r²SCAN-D4//ωB97X-D3(BJ) gives a ligand-transfer intermediate in the gas-phase reaction IrF₆ + BH₃ → IrHF₅ + BH₂F (quartet, whose only reacting bonds are the old Ir-F and the new B-F) (remark: not checked against measurements; strong spin-orbit coupling is left out) a H_rel (298 K, separated reactants as zero) of -17.7 kJ/mol.

ωB97M-V//ωB97X-D3(BJ) (ωB97X-V for some structures) gives the reactant complex of the gas-phase oxidative addition Ru(PhEt) + NH3 → RuH(PhEt)(NH2) (triplet; PhEt: ethylbenzene) (remark: not checked against measurements) a H_rel (298 K, separated reactants as zero) of -90.8 kJ/mol.

ωB97M-V//ωB97X-D3(BJ) (ωB97X-V for some structures) gives the product complex of the gas-phase reaction CoCp(CO)2 + SiH(NH2)3 → CoH(CO)2 + Si(NH2)3(cyclo[CHCHCHCHCH]) (singlet; second reactant: a molecular model of a hydride on nitride; surface modeled: silicon nitride) (remark: not checked against measurements) a H_rel (298 K, separated reactants as zero) of 54.1 kJ/mol.

PBE0-D3(BJ)//ωB97X-D3(BJ) gives the reactant complex of the gas-phase reaction Hf(N(CH3)2)4 + SiH(NH2)3 → HfH(N(CH3)2)3 + Si(NH2)3(N(CH3)2) (singlet; second reactant: a molecular model of a hydride on nitride; surface modeled: silicon nitride) (remark: not checked against measurements) a H_rel (298 K, separated reactants as zero) of -85.6 kJ/mol.

PW6B95-D3(BJ)//ωB97X-D3(BJ) predicts that the reactant complex of the gas-phase protolysis Pt(CH3)2(cod) + HCl → Pt(CH3)(cod)Cl + CH4 (singlet; cod: 1,5-cyclooctadiene) (remark: not checked against measurements) has a H_rel (298 K, separated reactants as zero) of -26.6 kJ/mol.

PW6B95-D3(BJ)//ωB97X-D3(BJ) predicts that the reactant complex of the gas-phase reaction HN(CH3)2 + Si(OH)3(Si(OH)3) → SiH(OH)3 + Si(OH)3(N(CH3)2) (singlet; second reactant: a molecular model of an oxygen vacancy, which is an Si-Si bond; surface modeled: silica) (remark: not checked against measurements) has a H_rel (298 K, separated reactants as zero) of -44.4 kJ/mol.

r²SCAN-D4//ωB97X-D3(BJ) gives the reactant complex of the gas-phase oxidative addition Ir(hfac)(CO) + NH3 → IrH(hfac)(NH2)(CO) (singlet; hfac: hexafluoroacetylacetonate) (remark: not checked against measurements) a H_rel (298 K, separated reactants as zero) of -222.3 kJ/mol.

PBE0-D3(BJ)//ωB97X-D3(BJ) gives the product-side complex on the gas-phase ligand-exchange pathway from TiF₄ + AlCl₃ to TiClF₃ + AlCl₂F (singlet spin state) (remark: not checked against measurements) a H_rel (298 K, separated reactants as zero) of -99.9 kJ/mol.

ωB97M-V//ωB97X-D3(BJ) predicts that the reactant complex of the gas-phase abstraction Ru(chd)(CO)3 + NH2 → Ru(cyclo[CH2CHCHCHCHCH])(CO)3 + NH3 (doublet; chd: 1,3-cyclohexadiene) (remark: not checked against measurements) has a H_rel (298 K, separated reactants as zero) of -3.7 kJ/mol.

PW6B95-D3(BJ)//ωB97X-D3(BJ) gives the product-side complex on the gas-phase ligand-exchange pathway from AlH(CH₃)₂ + SiH₂I₂ to Al(CH₃)₂I + SiH₃I (singlet spin state) (remark: not checked against measurements) a H_rel (298 K, separated reactants as zero) of -120.5 kJ/mol.

PBE0-D3(BJ)//ωB97X-D3(BJ) predicts that the product complex (PC) for the abstraction RuCl₂(CO)₃(g) + H(g) → RuCl(CO)₃(g) + HCl(g) (S = 1/2) (remark: not checked against measurements) has a H_rel (298 K, separated reactants as zero) of -170.3 kJ/mol.

r²SCAN-D4//ωB97X-D3(BJ) predicts that the product complex of the gas-phase reaction Ru(C2H5)Cp(CO)2 + SiH(NH2)3 → RuH(C2H5)(CO)2 + Si(NH2)3(cyclo[CHCHCHCHCH]) (singlet; second reactant: a molecular model of a hydride on nitride; surface modeled: silicon nitride) (remark: not checked against measurements) has a H_rel (298 K, separated reactants as zero) of 103.2 kJ/mol.

PBE0-D3(BJ)//ωB97X-D3(BJ) gives an intermediate of the gas-phase ligand exchange Pt(MeCp)(CH3)3 + AlH3 → PtH(MeCp)(CH3)2 + AlH2(CH3) (spin multiplicity 1, containing both the breaking and the forming bonds) (remark: not checked against measurements) a H_rel (298 K, separated reactants as zero) of -44.3 kJ/mol.

ωB97M-V//ωB97X-D3(BJ) gives the reactant complex of the gas-phase reaction Al(CH3CH(CH3)O)(CH3)2 + Si(OH)(OSiH3)3 → Al(OSi(OSiH3)3)(CH3)2 + CH3CH(CH3)OH (singlet; second reactant: a molecular model of a lone silanol; surface modeled: silica) (remark: not checked against measurements) a H_rel (298 K, separated reactants as zero) of -99.3 kJ/mol.

ωB97M-V//ωB97X-D3(BJ) gives the product complex of the gas-phase silylation Cu(P(CH3)3)Cp + SiH4 → Cu(P(CH3)3)(SiH3) + CpH (singlet spin state) (remark: not checked against measurements) a H_rel (298 K, separated reactants as zero) of 37.7 kJ/mol.

ωB97M-V//ωB97X-D3(BJ) gives a ligand-transfer intermediate in the gas-phase reaction ZrF₄ + Al(CH₃)₃ → Zr(CH₃)F₃ + Al(CH₃)₂F (spin multiplicity 1, containing both the breaking and the forming bonds) (remark: not checked against measurements) a H_rel (298 K, separated reactants as zero) of -90.2 kJ/mol.

r²SCAN-D4//ωB97X-D3(BJ) predicts that the TiCl₄···H pre-reaction complex for gas-phase abstraction leading to TiCl₃ + HCl (S = 1/2) (remark: not checked against measurements) has a H_rel (298 K, separated reactants as zero) of -1.9 kJ/mol.

PW6B95-D3(BJ)//ωB97X-D3(BJ) predicts that the reactant complex for HfCl₄ + cyclo[OSiH₂OSiH₂OSiH₂] → Hf(OSiH₂OSiH₂OSiH₂Cl)Cl₃ in the gas phase (singlet; second reactant: a molecular model of a siloxane ring of three Si; surface modeled: silica) (remark: not checked against measurements) has a H_rel (298 K, separated reactants as zero) of -50.0 kJ/mol.

PBE0-D3(BJ)//ωB97X-D3(BJ) gives an intermediate of the gas-phase ligand exchange Ni(CH2CHCH2)Cp + AlI3 → NiCpI + Al(CH2CHCH2)I2 (spin multiplicity 1, containing both the breaking and the forming bonds) (remark: not checked against measurements) a H_rel (298 K, separated reactants as zero) of -95.0 kJ/mol.

PBE0-D3(BJ)//ωB97X-D3(BJ) predicts that the reactant complex of the gas-phase ligand exchange Mo(CH2CHCH2)Cp(CO)2 + AlH3 → MoH(CH2CHCH2)(CO)2 + AlH2Cp (singlet spin state) (remark: not checked against measurements) has a H_rel (298 K, separated reactants as zero) of -61.5 kJ/mol.

PBE0-D3(BJ)//ωB97X-D3(BJ) gives the product complex of the gas-phase protolysis Ir(acac)(cod) + CH3OH → Ir(CH3O)(cod) + Hacac (singlet; Hacac: acetylacetone (enol), acac: acetylacetonate, cod: 1,5-cyclooctadiene) (remark: not checked against measurements) a H_rel (298 K, separated reactants as zero) of 58.3 kJ/mol.

ωB97M-V//ωB97X-D3(BJ) gives the product complex of the gas-phase reaction Si(CH3)2(N(CH3)2)2 + Si(NH2)(OSiH3)3 → Si(CH3)2(N(CH3)2)(NHSi(OSiH3)3) + HN(CH3)2 (singlet; second reactant: a molecular model of an amino group on oxide; surface modeled: silicon oxynitride) (remark: not checked against measurements) a H_rel (298 K, separated reactants as zero) of -61.4 kJ/mol.

r²SCAN-D4//ωB97X-D3(BJ) predicts that the reactant-side complex (gas-phase ligand exchange, IrF₆ + AlH(CH₃)₂ → IrHF₅ + Al(CH₃)₂F) (quartet state) (remark: not checked against measurements; strong spin-orbit coupling is left out) has a H_rel (298 K, separated reactants as zero) of -195.1 kJ/mol.

r²SCAN-D4//ωB97X-D3(BJ) gives the product complex of the gas-phase ligand exchange TiBr4 + AlH3 → TiHBr3 + AlH2Br (singlet) (remark: not checked against measurements) a H_rel (298 K, separated reactants as zero) of -75.4 kJ/mol.

ωB97M-V//ωB97X-D3(BJ) predicts that the reactant-side complex (gas-phase ligand exchange, MoF₆ + AlI₃ → MoF₅I + AlFI₂) (singlet spin state) (remark: not checked against measurements) has a H_rel (298 K, separated reactants as zero) of -33.8 kJ/mol.

r²SCAN-D4//ωB97X-D3(BJ) predicts that the pre-reaction complex of the gas-phase protolysis MoO₂I₂ + CH₃OH → MoO₂(CH₃O)I + HI (singlet spin state) (remark: not checked against measurements) has a H_rel (298 K, separated reactants as zero) of -37.3 kJ/mol.

PBE0-D3(BJ)//ωB97X-D3(BJ) gives an intermediate of the gas-phase ligand exchange NbBr5 + AlI3 → NbBr4I + AlBrI2 (singlet, with both the old and the new bonds) (remark: not checked against measurements) a H_rel (298 K, separated reactants as zero) of -90.8 kJ/mol.

PW6B95-D3(BJ)//ωB97X-D3(BJ) predicts that the pre-reaction complex of the gas-phase ligand exchange NbF₅ + SiH₃N(CH₃)₂ → Nb(N(CH₃)₂)F₄ + SiH₃F (singlet spin state) (remark: not checked against measurements) has a H_rel (298 K, separated reactants as zero) of -103.2 kJ/mol.

r²SCAN-D4//ωB97X-D3(BJ) predicts that the reactant complex of the gas-phase protolysis CuCl + (CH3)3CNH2 → Cu((CH3)3CNH) + HCl (singlet spin state) (remark: not checked against measurements) has a H_rel (298 K, separated reactants as zero) of -203.2 kJ/mol.

r²SCAN-D4//ωB97X-D3(BJ) gives the reactant complex of the gas-phase oxidative addition Rh(C2H4)Cp + CH3OH → RhH(C2H4)(CH3O)Cp (singlet spin state) (remark: not checked against measurements) a H_rel (298 K, separated reactants as zero) of -71.6 kJ/mol.

PW6B95-D3(BJ)//ωB97X-D3(BJ) gives the reactant complex of the gas-phase ligand exchange Pt(CH2CHCH2)2 + Zn(C2H5)2 → Pt(CH2CHCH2)(C2H5) + Zn(CH2CHCH2)(C2H5) (singlet) (remark: not checked against measurements) a H_rel (298 K, separated reactants as zero) of -35.3 kJ/mol.

ωB97M-V//ωB97X-D3(BJ) gives the product complex of the gas-phase reaction Ru(C2H5)Cp(CO)2 + Si(NH2)4 → Ru(NHSi(NH2)3)(C2H5)(CO)2 + CpH (singlet; second reactant: a molecular model of an amino group; surface modeled: silicon nitride) (remark: not checked against measurements) a H_rel (298 K, separated reactants as zero) of 74.9 kJ/mol.